First-principles data

| Formula | System | Theory | Remark | Quadrupole coupling C_Q of ²H [MHz] | Field-gradient asymmetry η |
|---|---|---|---|---|---|
| amorphous indium gallium oxide with an atomic In:Ga ratio of 1:5 | H atom (of a hydroxyl; nearest O at 1.027 and 1.52 Å; its O has Ga at 1.84 Å (which has 4 O), Ga at 1.89 Å (5 O)) at interstitial H (charge +1; as a hydroxyl; nearest metals Ga at 2.3 Å, Ga at 2.5 Å, In at 2.8 Å, Ga at 2.8 Å and In at 3.3 Å) | r2SCAN meta-GGA | such values missed their lab check, which had only other elements; a learned potential made the glass; includes a lasting rearrangement of the glass | 0.140 | 0.20 |
| amorphous In-Ga-Zn oxide (In:Ga:Zn = 2:1:3) | H atom (of a hydroxyl; nearest O at 1.006 and 1.62 Å; its O has Zn at 2.12 Å (which has 4 O), In at 2.24 Å (6 O), In at 2.26 Å (5 O)) at interstitial H (charge -1; as a hydroxyl; nearest metals Zn at 2.6 Å, Zn at 2.6 Å, In at 2.6 Å, In at 2.8 Å and In at 2.8 Å) | LAK on r2SCAN geometries | such values missed their lab check, which had only other elements; a learned potential made the glass; it may ionize in a larger cell; metals trap two of the electrons, and in HSE06 such forms are almost never as stable as charge +1; includes a lasting rearrangement of the glass | 0.176 | 0.06 |
| amorphous gallium zinc oxide with an atomic Ga:Zn ratio of 2:1 | H atom (of a hydroxyl; nearest O at 0.973 and 1.98 Å; its O has Zn at 1.93 Å (which has 4 O), Ga at 1.94 Å (6 O)) at interstitial H (charge -1; as a hydroxyl; nearest metals Zn at 2.3 Å, Ga at 2.4 Å, Zn at 2.9 Å, Ga at 2.9 Å and Ga at 3.1 Å) | LAK on r2SCAN geometries | such values missed their lab check, which had only other elements; a learned potential made the glass; metals trap two of the electrons; includes a lasting rearrangement of the glass | 0.269 | 0.09 |
| In-Ga-Zn oxide (amorphous, 1:4:1 metal atomic ratio) | H atom (neighbours Ga at 1.57 Å (which has 4 O); nearest O at 2.52 and 2.61 Å) at an O vacancy with one H 2.6 Å away (charge -1; as H on metal; the missing O was bonded to 1 In and 2 Ga; the metals nearest to the vacant site are Ga at 1.4 Å, In at 1.9 Å, Ga at 2.1 Å, Zn at 3.1 Å and Ga at 3.4 Å) | HSE06 on r2SCAN geometries | such values missed their lab check, which had only other elements; a learned potential made the glass; metals trap two of the electrons, and in HSE06 such forms are almost never as stable as charge +1 | 0.070 | 0.12 |
| In-Ga-Zn oxide (amorphous, 2:1:1 metal atomic ratio) | H atom (neighbours Ga at 1.57 Å (which has 3 O), Ga at 2.02 Å (4 O); nearest O at 2.52 and 2.52 Å) at an O vacancy holding one H (charge -1; as H on metal; the missing O was bonded to 1 In and 2 Ga; nearest metals Ga at 1.9 Å, Ga at 2.0 Å, In at 2.3 Å, In at 3.0 Å and Zn at 3.5 Å) | r2SCAN meta-GGA | such values missed their lab check, which had only other elements; a learned potential made the glass; it may ionize in a larger cell; metals trap two of the electrons, and in HSE06 such forms are almost never as stable as charge +1 | 0.085 | 0.11 |
| amorphous In-Zn oxide (In:Zn = 2:1) | H atom (neighbours In at 1.82 Å (which has 4 O), In at 2.27 Å (5 O); nearest O at 2.81 and 2.89 Å) at an O vacancy holding one H (charge +1; as H on metal; the missing O was bonded to 4 In; nearest metals In at 1.9 Å, In at 2.4 Å, In at 2.4 Å, In at 2.8 Å and Zn at 3.5 Å) | LAK on r2SCAN geometries | such values missed their lab check, which had only other elements; a learned potential made the glass | 0.059 | 0.07 |
| amorphous In-Ga-Zn oxide (In:Ga:Zn = 2:3:1) | H atom (neighbours In at 1.92 Å (which has 5 O), In at 1.92 Å (5 O); nearest O at 2.51 and 2.60 Å) at interstitial H (charge -1; as H on metal; nearest metals In at 1.9 Å, In at 1.9 Å, In at 2.8 Å, Ga at 3.0 Å and Ga at 3.1 Å) | HSE06 on r2SCAN geometries | such values missed their lab check, which had only other elements; a learned potential made the glass; usually not the lowest form at this charge; includes a lasting rearrangement of the glass | 0.064 | 0.11 |
| amorphous In-Zn oxide (In:Zn = 1:5) | H atom (neighbours Zn at 1.71 Å (which has 3 O), In at 1.87 Å (4 O); nearest O at 2.49 and 2.50 Å) at interstitial H (charge -1; as H on metal; nearest metals Zn at 1.7 Å, In at 1.9 Å, Zn at 2.7 Å, Zn at 2.8 Å and Zn at 3.0 Å) | LAK on r2SCAN geometries | such values missed their lab check, which had only other elements; a learned potential made the glass; usually not the lowest form at this charge; includes a lasting rearrangement of the glass | 0.063 | 0.26 |
| amorphous gallium zinc oxide with an atomic Ga:Zn ratio of 1:2 | H atom (of a hydroxyl; nearest O at 0.971 and 1.97 Å; its O has Zn at 1.93 Å (which has 4 O), Zn at 1.97 Å (3 O)) at interstitial H (charge -1; as a hydroxyl; nearest metals Zn at 2.4 Å, Zn at 2.5 Å, Zn at 2.6 Å, Zn at 2.6 Å and Ga at 3.2 Å) | LAK on r2SCAN geometries | such values missed their lab check, which had only other elements; a learned potential made the glass; metals trap two of the electrons, and in HSE06 such forms are almost never as stable as charge +1; includes a lasting rearrangement of the glass | 0.276 | 0.03 |
| amorphous gallium zinc oxide with an atomic Ga:Zn ratio of 1:5 | H atom (neighbours Zn at 1.69 Å (which has 3 O), Zn at 1.74 Å (3 O); nearest O at 2.42 and 2.66 Å) at an O vacancy holding one H (charge -1; as H on metal; the missing O was bonded to 1 Ga and 3 Zn; nearest metals Ga at 1.6 Å, Zn at 1.7 Å, Zn at 2.1 Å, Zn at 2.2 Å and Zn at 3.0 Å) | r2SCAN meta-GGA | such values missed their lab check, which had only other elements; a learned potential made the glass; it may ionize in a larger cell; metals trap two of the electrons, and in HSE06 such forms are almost never as stable as charge +1 | 0.050 | 0.22 |
| amorphous In-Ga-Zn oxide (In:Ga:Zn = 3:1:1) | H atom (neighbours In at 1.75 Å (which has 4 O), Zn at 1.99 Å (4 O); nearest O at 2.41 and 2.51 Å) at an O vacancy with one H 2.2 Å away (charge -1; as H on metal; the missing O was bonded to 4 In; the metals nearest to the vacant site are In at 1.8 Å, In at 2.0 Å, In at 2.4 Å, In at 2.6 Å and In at 3.7 Å) | HSE06 on r2SCAN geometries | such values missed their lab check, which had only other elements; a learned potential made the glass; it may ionize in a larger cell; metals trap two of the electrons, and in HSE06 such forms are almost never as stable as charge +1 | 0.058 | 0.17 |
| amorphous indium gallium oxide with an atomic In:Ga ratio of 3:1 | H atom (of a hydroxyl; nearest O at 0.977 and 1.99 Å; its O has Ga at 1.85 Å (which has 4 O), In at 2.27 Å (6 O), In at 2.40 Å (6 O)) at interstitial H (charge -1; as a hydroxyl; nearest metals Ga at 2.3 Å, In at 2.6 Å, In at 2.8 Å, Ga at 3.0 Å and In at 3.3 Å) | HSE06 on r2SCAN geometries | such values missed their lab check, which had only other elements; a learned potential made the glass; the structure isn't a minimum in HSE06; it may ionize in a larger cell; metals trap two of the electrons, and in HSE06 such forms are almost never as stable as charge +1; includes a lasting rearrangement of the glass | 0.262 | 0.08 |
| amorphous gallium zinc oxide with an atomic Ga:Zn ratio of 1:1 | H atom (neighbours Ga at 1.55 Å (which has 4 O), Zn at 2.11 Å (4 O); nearest O at 2.28 and 2.48 Å) at interstitial H (charge -1; as H on metal; nearest metals Ga at 1.5 Å, Zn at 2.1 Å, Ga at 2.7 Å, Zn at 2.9 Å and Ga at 3.1 Å) | r2SCAN meta-GGA | such values missed their lab check, which had only other elements; a learned potential made the glass; usually not the lowest form at this charge; includes a lasting rearrangement of the glass | 0.087 | 0.05 |
| amorphous indium gallium oxide with an atomic In:Ga ratio of 2:1 | H atom (neighbours Ga at 1.73 Å (which has 4 O), In at 1.82 Å (4 O); nearest O at 2.34 and 2.49 Å) at an O vacancy with one H 4.3 Å away (charge -1; as H on metal; the missing O was bonded to 2 In and 1 Ga; the metals nearest to the vacant site are In at 1.8 Å, In at 2.0 Å, In at 2.2 Å, In at 2.3 Å and In at 3.8 Å) | LAK on r2SCAN geometries | such values missed their lab check, which had only other elements; a learned potential made the glass; it may ionize in a larger cell; metals trap two of the electrons, and in HSE06 such forms are almost never as stable as charge +1 | 0.098 | 0.08 |
| amorphous In-Ga-Zn oxide (In:Ga:Zn = 3:2:1) | H atom (neighbours Ga at 1.57 Å (which has 3 O), In at 2.15 Å (5 O); nearest O at 2.62 and 2.65 Å) at an O vacancy holding one H (charge -1; as H on metal; the missing O was bonded to 1 In and 2 Ga; nearest metals Ga at 1.8 Å, In at 2.4 Å, Ga at 2.8 Å, In at 3.4 Å and Ga at 3.5 Å) | LAK on r2SCAN geometries | such values missed their lab check, which had only other elements; a learned potential made the glass; it may ionize in a larger cell; metals trap two of the electrons, and in HSE06 such forms are almost never as stable as charge +1 | 0.082 | 0.19 |
| amorphous In-Zn oxide (In:Zn = 1:1) | H atom (neighbours Zn at 1.64 Å (which has 3 O), In at 1.93 Å (5 O), Zn at 2.19 Å (4 O); nearest O at 2.57 and 2.62 Å) at interstitial H (charge -1; as H on metal; nearest metals Zn at 1.6 Å, In at 1.9 Å, Zn at 2.2 Å, In at 3.2 Å and In at 3.2 Å) | LAK on r2SCAN geometries | such values missed their lab check, which had only other elements; a learned potential made the glass; usually not the lowest form at this charge | 0.053 | 0.81 |
| amorphous InGaZnO4 of low density (5.24 g/cm³) | H atom (neighbours Ga at 1.53 Å (which has 3 O); nearest O at 2.36 and 2.53 Å) at an O vacancy with one H 3.9 Å away (charge -1; as H on metal; the missing O was bonded to 2 In and 1 Ga; the metals nearest to the vacant site are In at 1.6 Å, In at 2.0 Å, In at 2.9 Å, In at 3.5 Å and Ga at 3.5 Å) | HSE06 on r2SCAN geometries | such values missed their lab check, which had only other elements; a learned potential made the glass; metals trap two of the electrons, and in HSE06 such forms are almost never as stable as charge +1 | 0.087 | 0.09 |
| amorphous indium gallium oxide with an atomic In:Ga ratio of 1:2 | H atom (of a hydroxyl; nearest O at 1.013 and 1.65 Å; its O has Ga at 1.85 Å (which has 4 O), In at 2.35 Å (6 O), In at 2.49 Å (6 O)) at interstitial H (charge +1; as a hydroxyl; nearest metals Ga at 2.4 Å, In at 2.8 Å, Ga at 2.8 Å, In at 3.0 Å and Ga at 3.1 Å) | LAK on r2SCAN geometries | such values missed their lab check, which had only other elements; a learned potential made the glass | 0.168 | 0.06 |
| In-Ga-Zn oxide (amorphous, 1:3:2 metal atomic ratio) | H atom (neighbours Ga at 1.53 Å (which has 3 O); nearest O at 2.35 and 2.58 Å) at an O vacancy holding one H (charge -1; as H on metal; the missing O was bonded to 2 Ga and 1 Zn; nearest metals Ga at 1.6 Å, Zn at 1.7 Å, Ga at 1.9 Å, Ga at 2.9 Å and Zn at 3.4 Å) | HSE06 on r2SCAN geometries | such values missed their lab check, which had only other elements; a learned potential made the glass; it may ionize in a larger cell; metals trap two of the electrons, and in HSE06 such forms are almost never as stable as charge +1 | 0.080 | 0.08 |
| amorphous In-Zn oxide (In:Zn = 1:3) | H atom (neighbours Zn at 1.67 Å (which has 3 O), Zn at 1.74 Å (2 O); nearest O at 2.88 and 2.91 Å) at an O vacancy holding two H (charge 0; as two H on metals; the missing O was bonded to 4 Zn; nearest metals Zn at 1.7 Å, Zn at 2.0 Å, Zn at 2.5 Å, Zn at 3.1 Å and Zn at 3.4 Å) | LAK on r2SCAN geometries | such values missed their lab check, which had only other elements; a learned potential made the glass; includes a lasting rearrangement of the glass | 0.046 | 0.82 |
| amorphous In-Ga-Zn oxide (In:Ga:Zn = 5:1:3) | H atom (neighbours Ga at 1.65 Å (which has 3 O), Zn at 1.74 Å (3 O); nearest O at 2.56 and 2.68 Å) at an O vacancy holding one H (charge +1; as H on metal; the missing O was bonded to 1 In, 1 Ga and 1 Zn; nearest metals Ga at 1.7 Å, Zn at 1.8 Å, In at 2.3 Å, Zn at 3.4 Å and In at 3.5 Å) | LAK on r2SCAN geometries | such values missed their lab check, which had only other elements; a learned potential made the glass | 0.072 | 0.47 |
| In-Ga-Zn oxide (amorphous, 1:3:6 metal atomic ratio) | H atom (neighbours Zn at 1.64 Å (which has 3 O), Zn at 1.69 Å (3 O); nearest O at 2.87 and 2.89 Å) at an O vacancy holding one H (charge +1; as H on metal; the missing O was bonded to 4 Zn; nearest metals Zn at 1.8 Å, Zn at 2.1 Å, Zn at 2.7 Å, Zn at 2.8 Å and Ga at 3.5 Å) | LAK on r2SCAN geometries | such values missed their lab check, which had only other elements; a learned potential made the glass | 0.067 | 0.42 |
| In-Ga-Zn oxide (amorphous, 1:1:2 metal atomic ratio) | H atom (neighbours Zn at 1.64 Å (which has 4 O), Zn at 1.79 Å (3 O); nearest O at 2.58 and 2.73 Å) at an O vacancy holding one H (charge -1; as H on metal; the missing O was bonded to 1 In and 3 Zn; nearest metals Zn at 1.7 Å, In at 1.8 Å, Zn at 2.2 Å, Zn at 2.5 Å and Zn at 3.5 Å) | LAK on r2SCAN geometries | such values missed their lab check, which had only other elements; a learned potential made the glass; it may ionize in a larger cell; metals trap two of the electrons, and in HSE06 such forms are almost never as stable as charge +1 | 0.071 | 0.06 |
| In-Ga-Zn oxide (amorphous, 2:1:2 metal atomic ratio) | H atom (of a hydroxyl; nearest O at 0.970 and 2.46 Å; its O has Zn at 2.07 Å (which has 4 O), In at 2.27 Å (6 O), In at 2.37 Å (6 O)) at interstitial H (charge +1; as a hydroxyl; nearest metals Zn at 2.4 Å, In at 2.7 Å, In at 2.7 Å, In at 2.8 Å and Zn at 2.9 Å) | HSE06 on r2SCAN geometries | such values missed their lab check, which had only other elements; a learned potential made the glass | 0.295 | 0.02 |
| amorphous form of Ga2O3 | H atom (of a hydroxyl; nearest O at 0.973 and 2.39 Å; its O has Ga at 1.90 Å (which has 5 O), Ga at 2.10 Å (6 O)) at interstitial H (charge +1; as a hydroxyl; nearest metals Ga at 2.3 Å, Ga at 2.6 Å, Ga at 2.7 Å, Ga at 2.7 Å and Ga at 2.9 Å) | LAK on r2SCAN geometries | such values missed their lab check, which had only other elements; a learned potential made the glass | 0.276 | 0.07 |
| In-Ga-Zn oxide (amorphous, 1:2:1 metal atomic ratio) | H atom (neighbours Ga at 1.60 Å (which has 4 O), In at 2.08 Å (5 O); nearest O at 2.51 and 2.54 Å) at interstitial H (charge -1; as H on metal; nearest metals Ga at 1.6 Å, In at 2.1 Å, Zn at 2.9 Å, Zn at 3.4 Å and Zn at 3.4 Å) | r2SCAN meta-GGA | such values missed their lab check, which had only other elements; a learned potential made the glass; usually not the lowest form at this charge; includes a lasting rearrangement of the glass | 0.089 | 0.07 |
| amorphous gallium zinc oxide with an atomic Ga:Zn ratio of 5:1 | H atom (neighbours Ga at 1.68 Å (which has 4 O), Ga at 1.79 Å (4 O); nearest O at 2.43 and 2.60 Å) at an O vacancy holding two H (charge +2; as one H on metal and a hydroxyl; the missing O was bonded to 3 Ga; nearest metals Ga at 1.9 Å, Ga at 2.0 Å, Ga at 2.1 Å, Zn at 3.0 Å and Ga at 3.1 Å) | r2SCAN meta-GGA | such values missed their lab check, which had only other elements; a learned potential made the glass | 0.070 | 0.35 |
| amorphous indium zinc oxide with an atomic In:Zn ratio of 5:1 | H atom (of a hydroxyl; nearest O at 0.995 and 1.75 Å; its O has In at 2.17 Å (which has 5 O), In at 2.25 Å (6 O), In at 2.28 Å (6 O)) at interstitial H (charge -1; as a hydroxyl; nearest metals In at 2.6 Å, In at 2.6 Å, In at 2.7 Å, Zn at 2.9 Å and In at 2.9 Å) | HSE06 on r2SCAN geometries | such values missed their lab check, which had only other elements; a learned potential made the glass; it may ionize in a larger cell; metals trap two of the electrons, and in HSE06 such forms are almost never as stable as charge +1; includes a lasting rearrangement of the glass | 0.208 | 0.04 |
| amorphous In-Ga oxide (In:Ga = 1:1) | H atom (of a hydroxyl; nearest O at 0.966 and 2.39 Å; its O has Ga at 1.90 Å (which has 5 O), In at 2.08 Å (5 O)) at interstitial H (charge +1; as a hydroxyl; nearest metals In at 2.5 Å, Ga at 2.5 Å, Ga at 2.7 Å, Ga at 3.1 Å and Ga at 3.1 Å) | r2SCAN meta-GGA | such values missed their lab check, which had only other elements; a learned potential made the glass; includes a lasting rearrangement of the glass | 0.297 | 0.05 |